At the r2SCAN on r2SCAN+rVV10 geometries level, a Mo atom (bonded to O and 4 Cl, and to O of the surface) of intact adsorbed MoOCl4 on Ir(111)-(2×2) with 0.25 ML of O in fcc sites (coverage 0.98 × 10¹⁴ cm⁻²) (remark: at best metastable, as a reacted form is lower) shows a Mo Bader charge (ground state) of 2.15 e, a net Bader charge of the core-ionized molybdenum atom, core-hole charge included of 1.70 e and a gain in QTAIM electron population of the adsorbate due to the core hole (exaggerates the charge transfer) of 1.15.

According to r²SCAN, S-site Cl paired with Mo-site Nb in molybdenite (MoS2) in #194 (2H polytype, at the measured lattice, charge 0, atom: Mo with 5 S at 2.39 to 2.40 Å and 1 Cl at 2.47 Å, 2.5 Å from the defect) has a net Bader charge on Mo in the ground state of 1.22 e and a Δq_Bader(Mo) relative to the pristine bulk of -0.02 e.

At the r2SCAN on r2SCAN+rVV10 geometries level, a Mo atom (bonded to 5 Cl) of intact adsorbed MoCl5 on bare Si(100), with buckled dimers (p(2×2)) (coverage 0.85 per nm²) (remark: may be in another magnetic state; at best metastable, as a reacted form is lower; less sure, as electrons probably drifted into a level that the hole pulls down) shows a net Bader charge of the core-ionized molybdenum atom, core-hole charge included of 1.17 e, a local spin moment of Mo in the presence of the core hole of 0.19 Bohr magnetons and a gain in QTAIM electron population of the adsorbate due to the core hole (exaggerates the charge transfer) of 0.99.

According to r²SCAN, molybdenum interstitial in amorphous La2Si2O7 (charge state q = +2, lowest-energy site per supercell, averaged over supercells) (remark: a learned potential made the glass) has an electrons lost by Mo according to Bader charge analysis of 1.36 e and a net spin magnetization of 3 Bohr magnetons.

At the r²SCAN level, molybdenum interstitial in amorphous ZnSnO3 (q = +5 e, averaged over the simulation cells) (remark: a learned potential made the glass; charge or spin leaves the guest in some cells; a saddle is unconfirmed) shows a Bader charge of molybdenum (Mo) at the saddle point of the diffusion hop of 2.74 e, a net spin moment at the transition state of migration of 1 Bohr magnetons, a distance from Mo to its nearest atom at the transition state of migration of 1.75 angstrom and an E_strain(TS) of the amorphous host, migration of 17.54 eV.

At the r2SCAN on r2SCAN+rVV10 geometries level, a surface Mo atom (bonded to O and 10 Mo, and to O of the adsorbate; 1.2 Å below the adsorbate-free surface's top heavy atom; one of 2 alike) beside intact adsorbed MoOCl4 on Mo(110), with half a layer of O in threefold hollows (2×1) (coverage 0.89 per nm²) (remark: partly dissociated, with a bond stretched by over 18%; at best metastable, as a reacted form is lower) shows a Mo Bader charge (ground state) of 0.61 e, a net Bader charge of the core-ionized molybdenum atom, core-hole charge included of 0.16 e, a site-resolved Mo spin moment in the electronic ground state of -0.01 Bohr magnetons and a local spin moment of Mo in the presence of the core hole of -0.11 Bohr magnetons.